First-principles data

crystal	space group	functional	theoretical Eg (direct) [eV]
triclinic Ag2S3SeSiSr	P1, no. 1	r2SCAN	1.420